{"formula": "B2O3(10-11)/BaSnO3(110) stack, coincidence cell 2", "xc": "r²SCAN+rVV10 with HSE06 band edges", "valence offset (film less substrate) [eV]": -0.967, "conduction offset (film less substrate) [eV]": 4.96}
{"formula": "Ca4As2O(001)/Ca2AsI(10-14) stack", "xc": "r²SCAN+rVV10 with HSE06 band edges", "valence offset (film less substrate) [eV]": 0.0571, "conduction offset (film less substrate) [eV]": -0.188}
{"formula": "ZnSb(001)/Bi2GeTe4(0001) stack", "xc": "r²SCAN+rVV10 with HSE06 band edges", "valence offset (film less substrate) [eV]": 0.653}
{"formula": "R-3m Sr3P2O8(0001) on Fm-3m Na2Se(111)", "xc": "r²SCAN+rVV10 with HSE06 band edges", "valence offset (film less substrate) [eV]": -2.78, "conduction offset (film less substrate) [eV]": 1.81}
{"formula": "MgO(100)/TbNiSb(100) stack", "xc": "r²SCAN+rVV10 with HSE06 band edges", "remark": "4f levels left out", "valence offset (film less substrate) [eV]": -3.84, "conduction offset (film less substrate) [eV]": 2.41}
{"formula": "Cmc21 SrBi2Ta2O9(100) on Fdd2 Au2O3(010)", "xc": "r²SCAN+rVV10 with HSE06 band edges", "valence offset (film less substrate) [eV]": -0.221, "conduction offset (film less substrate) [eV]": 1.01}
{"formula": "C2/c Nb2O5(001) on P63/mmc BaAgSb(10-12)", "xc": "r²SCAN+rVV10 with HSE06 band edges", "valence offset (film less substrate) [eV]": -4.28, "conduction offset (film less substrate) [eV]": -0.529}
{"formula": "BaZrO3(110)/Cu3VS4(110) stack", "xc": "r²SCAN+rVV10 with HSE06 band edges", "valence offset (film less substrate) [eV]": -1.92, "conduction offset (film less substrate) [eV]": 0.753}